Simulation summary

Formula & Space group & System & Theory & Remark & Result & measured \\
\hline
Zn3La2Mg & P4/mmm & - & AM05 & - & density of electronic states g(E) within roughly 0.2 eV on either side of the Fermi level 0.829 states/eV per atom & - \\
Y3Rh2Pt & P4/mmm & - & MS-PBEl & doubtful & density of electronic states g(E) within roughly 0.2 eV on either side of the Fermi level 0.414 states/eV per atom & - \\
Ag2Ba & P6/mmm & - & r2SCAN & - & density of electronic states g(E) within roughly 0.2 eV on either side of the Fermi level 0.382 states/eV per atom; ⟨vF⟩ 6.360 10⁵ m/s; Hill shear modulus 15.73 GPa; Young's modulus (Voigt–Reuss–Hill average) 41.27 GPa; C11 68.95 GPa; C12 38.69 GPa & - \\
Co3MnLa2As4 & P-4m2 & - & PBEsol & - & density of electronic states g(E) within roughly 0.2 eV on either side of the Fermi level 0.668 states/eV per atom; near-EF spin polarization 13.62 %; max. atomic spin moment ms 2.931 μ_B & - \\
Al2In & P-3m1 & biaxial ε∥ = -1%, (0001) plane & PBEsol & - & density of electronic states g(E) within roughly 0.2 eV on either side of the Fermi level 0.416 states/eV per atom; ⟨vF⟩ 12.97 10⁵ m/s; ΔE vs. the undeformed cell 1.735 meV/atom; average in-plane normal stress (+ tensile, − compressive) -1.516 GPa & - \\
Sn4CoFe & I422 & - & WC & - & density of electronic states g(E) within roughly 0.2 eV on either side of the Fermi level 0.734 states/eV per atom; near-EF spin polarization -34.44 %; max. atomic spin moment ms 1.201 μ_B & - \\
Co2MnGe & Fm-3m & biaxial ε∥ = -1%, (111) plane & PBEsol & - & density of electronic states g(E) within roughly 0.2 eV on either side of the Fermi level 0.314 states/eV per atom; ⟨vF⟩ 5.083 10⁵ m/s; near-EF spin polarization 97.46 %; max. atomic spin moment ms 2.964 μ_B; ΔE vs. the undeformed cell 3.351 meV/atom; average in-plane normal stress (+ tensile, − compressive) -4.854 GPa & unstrained Co2MnGe (L21, Fm-3m): ordered moment = 3.6 μB (for Mn) \\
Fe2TeSeS2 & Pm & - & AM05 & - & density of electronic states g(E) within roughly 0.2 eV on either side of the Fermi level 0.286 states/eV per atom & - \\